## perovskite NiKF₃ in Pm-3m, #221
Exact exchange alone, on PBE+U's orbitals results
coupling between nearest neighbours by exact exchange alone (positive if antiferromagnetic): -8.1 meV